According to PBEsol, Cr substituting for Fe in FePd3 in P63/mmc (1 in 6) has a substitution energy E_sub of 0.35 eV.
At the PBEsol level, Cu substituting for Ag (site 2 of 2) in CrAu12Ag3 in P4/mmm, no. 123 (1-in-6 replacement) shows a cell length a of 4.104 angstrom, a length of lattice vector c of 15.80 angstrom, an average bond length at the dopant site (12 nearest neighbors) of 2.836 angstrom and a per-atom volume change ΔV/V0 of -0.849 %.
At the r²SCAN level, Cl substituting for F (4-fold site) in NaF3 in R-3m (1 in 24) shows a substitution energy E_sub of 0.63 eV.
At the PET-OMAD-S (machine-learned potential) level, Pb4CdSTe4 in R-3m, no. 166 shows a modulus of rigidity (Hill average) of 16.66 GPa, a modulus of elasticity (Hill average) of 44.46 GPa, a C11 of 64.34 GPa, a C12 of 31.06 GPa, a C13 of 38.35 GPa and a C33 of 58.39 GPa.
According to PBEsol, Pb4SnTe5(1 0 0) surface in Immm, no. 71 (film thickness 9.1 Å) has a specific surface energy of 0.29 J m⁻².
According to r²SCAN, Ba substituting for K in KNaRu2O6 in C2/c, no. 15 (1-in-4 replacement) (remark: not the ground state; doubtful: two programs disagree under PBEsol) has a total magnetization of the cell of 7 Bohr magnetons.
According to HSE06, the (11-20) surface of SrAu2Ga2Sn in P-3m1 (6.8 Å film) has a calculated Eg of 0.00 eV.
At the WC level, a (11-20) slab of SrIn2SnO6 (~11 Å thick, indexed on the ordered crystal's axes, outermost O replaced by S) shows an ionisation energy of 6.36 eV.
At the TM level, Na substituting for Ba in Ba2SrTeO6 in R-3, no. 148 (1-in-8 replacement) shows a total magnetization of the cell of 1 Bohr magnetons and a largest atomic spin magnetic moment of 0.047 Bohr magnetons.
According to DD-RSH-CAM, CaAg2SnS4 in I-42m, no. 121 has a calculated widest band gap in the vicinity of the Fermi level of 2.677 eV and a calculated gap between the highest occupied and lowest unoccupied levels of 2.677 eV.
At the HSE06 level, MAX-phase Hf2AlC shows a calculated Eg of 0.00 eV.
According to vdW-DF, the (11-20) surface of SrOs2O6 in P-31m (10.6 Å film) (remark: doubtful: the cells may differ in a second way, such as a distortion that only some of them made, so their differences needn't come from the stated change) has an electron affinity χ of 4.47 eV.
At the vdW-DF level, TiTaCoRuAl4 in Pmm2, no. 25 (remark: doubtful: it includes the strain energy of another functional's geometry) shows a ΔE_mix vs. P4mm TiTaCo2Al4 and P4mm TiTaRu2Al4 of 1.464 meV atom⁻¹.
According to r2SCAN+D3(BJ), HfVN2 in P4/mmm, no. 123 has a DOS within ~0.4 eV of EF of 0.750 states/eV per atom.
At the PBEsol level, the (10-11) surface of RuIr2Co2 in R-3m (9.1 Å film) shows a magnetic moment per atom of 0.60 μB/atom.
According to PET-OMat-S (machine-learned potential), RbCuMnTeS in C2221, no. 20 (remark: not the ground state) has a modulus of rigidity (Hill average) of 8.27 GPa, a modulus of elasticity (Hill average) of 22.47 GPa, an ω_max(Γ) of the simulation cell of 275.0 1/cm, a ΔE_mix vs. I-4m2 RbCuMnTe2 and I-4m2 RbCuMnS2 of 14.23 meV atom⁻¹, a ν (Hill average) of 0.358 and a longitudinal wave speed cL in a polycrystal of 2.869 km/s.